Calculated properties

hydroxylated m-HfO2(-111) with 2.3 terminal and 2.3 bridging OH groups per nm², reaction O-H* + Mn(EtCp)2 → O-Mn(EtCp)* + EtCpH (first ligand exchange), 1.31 nm² cell
functional: ωB97M-V//r²SCAN+rVV10
remark: not checked against measurements; a bond of the adsorbed molecule has already changed; the gas's spin state is unsure
adsorption energy before reaction (negative if bound): -1.79 eV

amorphous SiO2 with 4.1 Si-CH3 per nm², one impact of a neutral 50 eV Ar atom, incident along the normal, on a line that passes 0.98 Å from H 1.2 Å above the top and 1.54 Å from H 1.4 Å above the top, slab at 0 K, depths below the host's highest atom, negative above it
functional: r²SCAN molecular dynamics
remark: the slab is thin for this impact; one trajectory, not a mean; a learned potential made the glass
depth of the projectile (at 0.8 fs): -3.99 Å
depth of the projectile (at 5 fs): -3.34 Å
depth of the projectile (at 9.2 fs): -2.70 Å
depth of the projectile (at 13.6 fs): -2.05 Å
depth of the projectile (at 18 fs): -1.43 Å
depth of the projectile (at 22.8 fs): -0.82 Å

gaseous Si(OMe)3(OAc), name: (acetato)trimethoxysilane
functional: G0W0@ωB97X-D3(BJ)//ωB97X-D3(BJ)
remark: not checked against measurements
binding energy of occupied level 24 (counted from the highest, with levels of like energy grouped): 33.6 eV

MgO, pair made of the magnesium vacancy and nitrogen replacing oxygen, charge -1, spin 1, about C2v symmetry
functional: PBEsol on HSE06 geometries
remark: such values missed their lab check; not corrected for spin contamination; values under 150 MHz may be the supercell's
zero-field splitting D (spin-spin part only): 31577 MHz
size of the zero-field splitting E (spin-spin part only): 70 MHz

oxygen vacancy with incorporated fluorine near the interface between amorphous HfO2 and the amorphous SiO2 beneath it, 2.0 Å into the amorphous HfO2 from interface 1
functional: DFT-r2SCAN
remark: one site in one model; shallow levels aren't counted
stable charge across the gap of amorphous HfO2: 1 e

the reaction AlBr2* → AlBr* + Br* on W(110)
functional: RPBE//rev-vdW-DF2
remark: a bond is so stretched that an adsorbate may be little more than its pieces
activation barrier from the adsorbed reactant: 0.02 eV

amorphous In-Ga-Zn oxide (In:Ga:Zn = 1:4:1), Ga atom (bonded to 4 O at 1.83 to 1.91 Å) (the 2nd highest in coupling of 3 such), defect-free, quenched sample 8
functional: r²SCAN with semicore states
remark: such values missed their lab check; a learned potential made the glass
quadrupole coupling C_Q of ⁷¹Ga: 11.2 MHz

nitrogen substituting for oxygen together with added fluorine near the amorphous HfO2/amorphous In2O3 interface, 0.6 Å into the amorphous In2O3 from interface 1
functional: HISS
remark: one site in one model; includes a wider rearrangement of the stack; its depth differs with its charge; not checked against measurements
binding energy (positive if bound) relative to a free F atom (charge +1 before and after): 3.89 eV
binding energy (positive if bound) relative to a free F atom (charge 0 before and after): 3.72 eV

reaction Rh(EtCp)(cod)* + O* → Rh(EtCp)* + cyclo[CH(O)CH2CH2CHCHCH2CH2CH]* on Rh(211) precovered with 7.9 O per nm², 1.78 nm² cell, cod: 1,5-cyclooctadiene
functional: harmonic transition-state theory on RPBE//rev-vdW-DF2
remark: the layer rearranges into a higher form than its reference, and a lower one may exist; the barrier may be too high, as the path starts above the reactants' lowest state; only an estimate, as no saddle converged; may be too fast, as any rise to the separated fragments isn't counted
log10 of the forward rate constant in s⁻¹ (200 °C, per site at unit coverages): -12.7
log10 of the forward rate constant in s⁻¹ (300 °C, per site at unit coverages): -8.0
log10 of the forward rate constant in s⁻¹ (400 °C, per site at unit coverages): -4.7

RP-phase Sr4Ti3O10 with 1 Pb_Sr per 2 f.u., stress-free, space group P1, the ideal Ruddlesden-Popper cell's axes a ≤ b, single domain at 0 K and fixed strain
functional: DFT (LDA)
remark: the same calculation in r2SCAN+rVV10 missed its lab check; functionals disagree over twofold along one direction; the cell is polar, so this may be a frozen ferroelectric's response
mean static permittivity: 151
static permittivity along a: 224
static permittivity along b: 177
static permittivity along c: 52.1

an N vacancy with added OH near the interface of Al2O3 on GaN(0001), 1.5 Å into the GaN from interface 1, the Ga face, (0001), of GaN against Al2O3
functional: HISS
remark: one site in one model; the defect moves or rebonds away from this site; includes a wider rearrangement of the stack; a lower state of another sort isn't counted; the passivant doesn't stay bonded at the defect; not checked against measurements
binding energy (positive if bound) relative to a free OH radical (Fermi level at the VBM of GaN): 1.71 eV

the reaction Ni(CH2CHCH2)2* → Ni(CH2CHCH2)* + CH2CHCH2* on Al/Ni-terminated NiAl(110) precovered with 5.3 C2H5 per nm², 0.94 nm² cell
functional: optB88-vdW//rev-vdW-DF2
remark: the same calculation in rev-vdW-DF2 missed its lab check on clean surfaces' barriers; the layer has a lower arrangement that the search missed; the layer rearranges into a higher form than its reference, and a lower one may exist; it binds differently on the clean surface
energy of the transition state less that on the clean surface, both relative to the gas: 2.07 eV

alpha-Al2O3 (R-3c, no. 167), pair made of nitrogen replacing oxygen and germanium replacing aluminum, charge +1, spin 1/2, about C1 symmetry, nucleus: Al with 5 O at 1.82 to 1.98 Å and 1 N at 2.05 Å, 2.05 Å from the atom with the most spin
functional: PBEsol on HSE06 geometries
net spin on the atom (in its Voronoi cell): 0.006 electrons

alpha-quartz GeO2 (P3_121, no. 152), pair made of the germanium vacancy and fluorine replacing oxygen, charge -3, atom: Ge with 1 F at 1.72 Å and 3 O at 1.74 to 1.75 Å, 1.7 Å from the defect
functional: r²SCAN ΔSCF
remark: such values missed their lab check
final-state (screening) part of the Ge 2p shift (relative to the perfect crystal): 0.17 eV

uncovered (0001) face of cobalt, surface Co atom (bonded to 9 Co, and to Al of the adsorbate; level with the adsorbate-free surface's top heavy atom; one of 3 alike) beside reacted AlHMe2 (split into CH3Al (on Co), H (on Co) and CH3 (on Co)), coverage 1.19 per nm²
functional: r²SCAN ΔSCF on r²SCAN+rVV10 geometries
remark: its lab check passed, but had no case like this; other products may be lower; about the mean of a spin-split line
core-level Co 2p3/2 binding-energy shift (relative to the substrate's own line): -0.02 eV
initial-state part of the Co 2p3/2 shift (relative to the substrate's own line): -0.09 eV
final-state (screening) part of the Co 2p3/2 shift (relative to the substrate's own line): 0.07 eV

a free-standing (101) film of 6 cation layers cut from tetragonal (P42/nmc) Hf0.5Zr0.5O2, indexed on a 3.6 × 3.6 × 5.2 Å cell, Hf and Zr in alternate planes, with 2 H2O taken up on each face, doped with 1 Ge for Hf per 45 Å² cell, dopants in the outermost cation layer at the face with the higher vacuum level before doping
functional: r²SCAN on r²SCAN+rVV10 geometries
remark: not checked against measurements; sensitive to the arrangement of H
change on doping in the vacuum-level step (face with the higher vacuum level before doping minus face with the lower vacuum level before doping): -0.16 eV

ZnSe, selenium self-interstitial, net spin 1 μB at charge +1 and 0 μB at charge 0
functional: DFT-HSE06
mass-weighted displacement ΔQ between the charge states (+1/0): 3.33 amu^½ Å
largest displacement of an atom between the charge states (+1/0): 0.18 Å

amorphous gallium zinc oxide with an atomic Ga:Zn ratio of 2:1, O atom (neighbours Ga at 1.86 Å (which has 5 O), Ga at 1.87 Å (4 O), Zn at 1.94 Å (3 O); 2.48 Å from the defect) at an O vacancy with one H 2.8 Å away (charge -1; as H on metal; the missing O was bonded to 2 Ga and 1 Zn; the metals nearest to the vacant site are Ga at 1.5 Å, Ga at 1.5 Å, Zn at 2.6 Å, Ga at 3.5 Å and Zn at 3.5 Å)
functional: DFT-r2SCAN
remark: such values missed their lab check; a learned potential made the glass; metals trap two of the electrons
quadrupole coupling C_Q of ¹⁷O: 5.06 MHz
field-gradient asymmetry η: 0.59

added Ni atom in a-Hf2Si2O5N2, mean over cells' lowest sites
functional: HSE06 on r²SCAN geometries
remark: not checked against measurements; a learned potential made the glass
transition level above valence band (+2/+1): 2.15 eV
transition level above valence band (+1/0): 2.89 eV
transition level above valence band (0/-1): 3.52 eV

a-Hf2Si2O5N2, one triplet O2 molecule, at one cell's bottleneck, in a ring of 2 Hf, 4 Si, 2 N and 4 O atoms, centred 1.84 Å from the nearest atom of the undisturbed glass, closest contact O to O 2.32 Å
functional: r²SCAN on r²SCAN+rVV10 geometries
remark: not checked against measurements; a learned potential made the glass; the search can miss sites where the gas takes an electron or reacts; for the intact gas, which may also react with the glass; the gas is partly an ion, which semilocal DFT favours; some of the gas's spin passes to the glass
barrier to diffusion (highest point of the easiest path through the glass, relative to the lowest site): 2.39 eV

amorphous In-Ga oxide (In:Ga = 1:5), O atom (bonded to 1 In and 2 Ga at 1.83 to 2.18 Å), defect-free, quenched sample 3
functional: r²SCAN with semicore states
remark: such values missed their lab check; a learned potential made the glass
quadrupole coupling C_Q of ¹⁷O: 5.94 MHz

sinoite (Si2N2O), pair made of an oxygen-on-nitrogen antisite defect and fluorine replacing oxygen, charge +1, spin 1/2, about C1 symmetry, nucleus: O with 2 Si at 1.60 to 1.63 Å, 3.78 Å from the atom with the most spin
functional: r²SCAN on HSE06 geometries
remark: this charge is never the stable one
quadrupole coupling eQVzz/h of ¹⁷O: -4.93 MHz
net spin on the atom (in its Voronoi cell): 0.004 electrons

β-Si3N4(0001), surface coverage 6.0 NH2 nm⁻² and 6.0 NH nm⁻², reaction N-ZrCl3* + NH3 + NH3 → N-ZrCl2(NH2)* + NH3·HCl (co-reactant's ligand exchange; following N-H* + ZrCl4 → N-ZrCl3* + HCl; the grafted Zr is bonded to one N and three NH2 of the surface), 1.50 nm² cell
functional: rev-vdW-DF2//r²SCAN+rVV10
remark: r2SCAN+rVV10 missed its lab check on barriers
activation barrier (largest rise from a minimum to a saddle): 0.63 eV
transition-state energy (relative to the separated reactants): -0.24 eV
reverse barrier (largest rise from a minimum to a saddle): 0.43 eV

amorphous In-Zn oxide (In:Zn = 2:1), nearest metal to an H on metal at an O vacancy holding two H (charge 0)
functional: DFT-r2SCAN
remark: such values missed their lab check; a learned potential made the glass; some sites include a lasting rearrangement of the glass
size of the quadrupole coupling C_Q of ⁶⁷Zn (mean over 4 sites where that is Zn): 24.2 MHz
size of the quadrupole coupling C_Q of ⁶⁷Zn (lowest of 4 sites where that is Zn): 16.3 MHz
size of the quadrupole coupling C_Q of ⁶⁷Zn (highest of 4 sites where that is Zn): 31.1 MHz
scatter (1σ) of the size of the quadrupole coupling C_Q of ⁶⁷Zn (over 4 sites where that is Zn): 7.0 MHz